CaGeSeO6 [P312]
functional: PBEsol
enthalpy of formation: -1.69 eV per atom

BiCo [P6₃/mmc, hexagonal]
functional: LDA
enthalpy of formation: 0.10 eV per atom

W₄TiTa₃ [Cmmm, orthorhombic]
functional: HSE06
remark: doubtful: it includes the strain energy of another functional's geometry
enthalpy of formation: -0.02 eV per atom

NbBaP₂O₈ [C2/m, monoclinic]
functional: TM
enthalpy of formation: -2.61 eV per atom

CuIn₇Au₄ [P4̄3m, cubic]
functional: HSE06
enthalpy of formation: -0.20 eV per atom

SnAg₂MgSe₄ [I4̄2m, tetragonal]
functional: LDA
remark: doubtful: it includes the strain energy of another functional's geometry
enthalpy of formation: -0.41 eV per atom

Pt₃Ag [Pmmm, orthorhombic]
functional: rMS-RPBEl
remark: doubtful: it includes the strain energy of another functional's geometry
enthalpy of formation: 0.06 eV per atom

ScLiCs₂Cl₆ [Fm3̄m, cubic]
functional: LDA
enthalpy of formation: -2.32 eV per atom

Al₄GaN₂As₃ [I4̄m2, tetragonal]
functional: rVV10
enthalpy of formation: -0.51 eV per atom

Zn₄AuHf [P6/mmm, hexagonal]
functional: HSE06
remark: doubtful: it includes the strain energy of another functional's geometry
enthalpy of formation: -0.21 eV per atom

CdInSbSe [R3m]
functional: revTPSS
remark: doubtful: it includes the strain energy of another functional's geometry
enthalpy of formation: -0.26 eV per atom

Ga₃PAsSb [P3m1, trigonal]
functional: WC
remark: doubtful: it includes the strain energy of another functional's geometry
enthalpy of formation: -0.23 eV per atom

ZnCu₂Sc₂ [Immm, orthorhombic]
functional: r²SCAN+rVV10
remark: doubtful: it includes the strain energy of another functional's geometry
enthalpy of formation: -0.29 eV per atom

PdV [P4/nmm, tetragonal]
functional: MS-PBEl
enthalpy of formation: -0.25 eV per atom

Mg₂SrP₂ [P3̄m1, trigonal]
functional: LDA
remark: doubtful: it includes the strain energy of another functional's geometry
enthalpy of formation: -1.01 eV per atom

GaMnLa [P4/nmm, tetragonal]
functional: r2SCAN
remark: not the ground state; doubtful
enthalpy of formation: -0.45 eV per atom

Sr2GaO4 [I4/mmm]
functional: LAK
enthalpy of formation: -2.50 eV per atom

NiIrCoAl [Pmmm, orthorhombic]
functional: LDA
remark: doubtful: it includes the strain energy of another functional's geometry
enthalpy of formation: -0.35 eV per atom

NaKRbAs [F4̄3m, cubic]
functional: MACE-MPA-0 (machine-learned potential)
enthalpy of formation: -0.29 eV per atom

Al₄PNSb₂ [Amm2, orthorhombic]
functional: HSE06
enthalpy of formation: -0.28 eV per atom

Mo₃S₄SeTe [Cm, monoclinic]
functional: SCAN
remark: doubtful: it includes the strain energy of another functional's geometry
enthalpy of formation: -0.79 eV per atom

GaTi₂N [R3m, rhombohedral]
functional: MS-B86bl
enthalpy of formation: -1.16 eV per atom

pyrochlore Zr₂Lu₂O₇
functional: optB88-vdW
remark: doubtful: it includes the strain energy of another functional's geometry
enthalpy of formation: -3.56 eV per atom

Cd₂PbSrO₂S₂ [P3m1, trigonal]
functional: rVV10
enthalpy of formation: -1.40 eV per atom